First-principles data

[PBEsol on HSE06 geometries] alpha-GaN, beryllium interstitial defect neighboring phosphorus on the nitrogen site, charge +1, spin 1/2, about Cs symmetry, nucleus: P with 1 Be at 2.09 Å and 4 Ga at 2.24 to 2.26 Å, part of the defect, 2.09 Å from the atom with the most spin (remark: this charge is never the stable one): net spin on the atom (in its Voronoi cell) = 0.029 electrons
[DFT (PBEsol)] Ge- and Sn-codoped o-ZrO₂ (Pca2₁), Ge at 6.25% and Sn at 6.25% of the cation sublattice, stress-free, one SQS (Zr₂₈Ge₂Sn₂O₆₄), homogeneous switching, polar layers become spacers and spacers become polar (remark: the same calculation in r2SCAN+rVV10 missed its lab check; real films switch at far lower fields): intrinsic coercive field from the path's steepest slope (forward) = 4.5 MV/cm, intrinsic coercive field from the path's steepest slope (backward) = 4.2 MV/cm
[r2SCAN on HSE06 geometries] cubic Y₂O₃, iron on the yttrium site, charge 0, spin 5/2, on the Y site with 6 O at a mean 2.28 Å, about S6 symmetry, nucleus: Y with 6 O at 2.25 to 2.32 Å, 3.44 Å from the atom with the most spin, mean of 6 alike: net spin on the atom (in its Voronoi cell) = 0.002 electrons
[harmonic transition-state theory on optB88-vdW//rev-vdW-DF2] Si₂H₆* → 2 SiH₃* on Si-terminated NiSi₂(111) with 5.2 CH₂CHCH₂/nm² preadsorbed, surface cell area 1.15 nm² (remark: the same calculation in rev-vdW-DF2 missed its lab check on clean surfaces' barriers; the surface itself rearranges; the layer rearranges into a lower form than its reference; the layer has a lower arrangement that the search missed; counts from the reactant's rearranged layer; the search may have missed a lower arrangement of the layer; no saddle, and the path may rise further): log10 of the forward rate constant in s⁻¹ (200 °C) = -15.7, log10 of the forward rate constant in s⁻¹ (300 °C) = -10.4, log10 of the forward rate constant in s⁻¹ (400 °C) = -6.6
[r2SCAN+rVV10 on rev-vdW-DF2 geometries] pristine TiC(100), ordered monolayer of the phosphonic acid C12H27O3P (R-PO(OH)2 → RPO3H* + ½ H2, R = dodecyl) (remark: not checked against measurements; a small difference, which magnifies errors): reaction energy per added molecule (on going from 3.06 to 3.57 per nm², negative if favourable) = -3.8 eV, reaction energy per added molecule (on going from 3.57 to 4.29 per nm², negative if favourable) = -2.8 eV
[r2SCAN-D4/SMD//B3LYP-D4] Ga(OH)₂(H₂O)–PH₂ + H₃O⁺(aq) (Ga–P acid hydrolysis, GaP cluster model), explicit solvation by 4 extra waters, 1 molar etchant, hydrolytic mechanism (remark: this method missed its lab check; includes the metal's uptake of water; the metal may hold too few waters): Gibbs energy of the intermediate relative to the separated reactants (with the bond whole and no new group other than water on the metal, 25 °C) = -13.4 kJ/mol
[harmonic transition-state theory on optB88-vdW//rev-vdW-DF2] reaction Ru(C2H5)Cp(CO)2* + O* → Ru(C2H5)Cp(CO)* + CO2* on Ru(10-11) (remark: the same calculation in rev-vdW-DF2 missed its lab check on barriers; the saddle is only one stage's, and another may be higher; the barrier may be far too high, as the path may not begin at the reactant's lowest pose; DFT didn't follow the whole path): log10 of the forward rate constant in s⁻¹ (200 °C, per site at unit coverages) = -3.3, log10 of the forward rate constant in s⁻¹ (300 °C, per site at unit coverages) = -0.5, log10 of the forward rate constant in s⁻¹ (400 °C, per site at unit coverages) = 1.5
[LAK on r2SCAN geometries] amorphous oxide with a metal composition of In:Ga:Zn = 10:1:1, H atom (of a hydroxyl; nearest O at 1.043 and 1.42 Å; its O has In at 2.01 Å (which has 5 O), In at 2.16 Å (6 O), In at 2.49 Å (5 O)) at interstitial H (charge +1; as a hydroxyl; nearest metals In at 2.5 Å, In at 2.6 Å, In at 2.6 Å, In at 2.7 Å and In at 3.2 Å) (remark: such values missed their lab check, which had only other elements; a learned potential made the glass): quadrupole coupling C_Q of ²H = 0.107 MHz, field-gradient asymmetry η = 0.10
[r2SCAN+rVV10] Al-doped polar orthorhombic HfO₂ (Pca2₁) with Al on 12.5% of cation sites and charge-compensating vacancies on 3.12% of O sites, (001)-oriented film at 0% biaxial strain, single Hf₂₈Al₄O₆₂ special quasirandom structure, lowest unconstrained polarization-switching path found for 32 formula units (remark: a more distorted form of the stress-free polar phase is lower): volume per cation site (at the transition state) = 32.98 Å³, calculated band gap (at the transition state) = 4.6 eV
[PBE0-D3(BJ)/SMD//B3LYP-D4] [SiF₃(BH₃)]⁻ + CH₃C(O)OOH → [SiF₃(OBH₃)]⁻ + CH₃COOH (in water), 1 M undissociated species in pure water, implicit solvent only (remark: checked against only a few measurements): Gibbs energy of reaction at 25 °C = -431.3 kJ/mol
[r2SCAN+rVV10] CH₄ on the fluorinated rutile GeO₂(110) surface carrying 5.6 terminal and 5.6 bridging F atoms per nm², associative (non-dissociative) adsorption at 0.93 nm⁻²: shortest nonbonded distance from adsorbate C to surface F = 3.06 Å, largest change in C-H bond length on adsorption = 0.003 Å
[RPBE//rev-vdW-DF2] formation of cyclo[CH(SiI)CHCHCHCH]* and I* from cyclo[CH(SiI₂)CHCHCHCH]* on the Sc/Si-terminated ScSi(010) slab (bulk axes c < a < b) (remark: not checked against measurements): reaction energy (each species adsorbed separately) = -1.34 eV
[DD-RSH-CAM] 2H-MoTe₂ [P6₃/mmc], gadolinium on the molybdenum site (remark: the carriers may be the host's own; this method missed its lab check; 4f levels left out): transition level above valence band (0/-1) = 0.38 eV, transition level below conduction band (0/-1) = 0.76 eV, transition level above valence band (-1/-2) = 0.69 eV, transition level below conduction band (-1/-2) = 0.45 eV
[r2SCAN+rVV10] α-cristobalite SiO₂(101) surface with 4.9 single silanol groups/nm², reaction O-AlH2(NMe3)* + NH3 → O-AlH(NH2)(NMe3)* + H2 (co-reactant's ligand exchange; following O-H* + AlH3(NMe3) → O-AlH2(NMe3)* + H2; the grafted Al is bonded to one O of the surface), 1.63 nm² supercell (remark: charges from the smooth valence density): Bader charge of the reacting O atom at the transition state = -1.47 e, Bader charge of the reacting Al atom at the transition state = 2.38 e, Bader charge of the reacting N atom at the transition state = -1.49 e
[r2SCAN+rVV10] Fe substituting for Hf at the 180° domain wall on (010) in ferroelectric orthorhombic (Pca2_1) Hf₀.₅Zr₀.₅O₂, Pbca-like wall with tetragonal mode reversed and polar layers in registry, layered cation order along c, q = -1, defect at (0, 0, 0) in the nonpolar parent cell, one defect per 53 Å² of wall: shortest bond of Fe (at its best place at the wall) = 1.97 Å, Bader charge of Fe (at its best place at the wall) = 1.89 e, magnetic moment of Fe (at its best place at the wall) = 4.13 μB, shortest bond of Fe (in its preferred domain) = 1.96 Å, Bader charge of Fe (in its preferred domain) = 1.89 e, magnetic moment of Fe (in its preferred domain) = 4.13 μB
[r2SCAN meta-GGA] amorphous oxide with a metal composition of In:Ga:Zn = 3:1:1, O atom (bonded to 2 In and 1 Ga; to 2 In and 2 Ga without the defect; 3.26 Å from the defect) at an O vacancy (charge 0; the missing O was bonded to 2 In and 2 Zn; nearest metals In at 1.6 Å, In at 1.8 Å, Zn at 2.3 Å, Zn at 2.5 Å and Zn at 3.2 Å) (remark: such values missed their lab check; a learned potential made the glass; includes a lasting rearrangement of the glass): quadrupole coupling C_Q of ¹⁷O = 2.99 MHz, field-gradient asymmetry η = 0.83